Simulation summary

Compound; Case; Functional; Rh-O distance in the transition state (breaking bond) [Å]; Magnitude of the transition state's imaginary frequency (rigid slab) [cm-1]; Net Bader charge on the adsorbate in the transition state [e]; Zero-point correction to the forward barrier [eV]
Rh–acac bond cleavage on Rh(100) (Rh(acac)(CO)2* → Rh(CO)2* + acac*); acac: acetylacetonate; rev-vdW-DF2; 2.65; 29; -0.81; -0.03